Calculated properties

Compound & System & Theory & Remark & Bader charge on Ti in the ground state [e] & Final-state partial charge on Ti from Bader analysis, including the charge of the core hole [e] \\
\hline
TiN(111) with NH adsorbed at 100% of the lattice positions that the next N atoms would occupy & surface Ti atom (bonded to 3 N, and to 2 F of the adsorbate; 1.0 Å above the adsorbate-free surface's top heavy atom) beside reacted ClF3 (split into ClF2 (on Ti) and F (on Ti)), θ = 1.08 nm⁻² & r2SCAN on r2SCAN+rVV10 geometries & an idealized termination; other products may be lower & 2.22 & 1.89 \\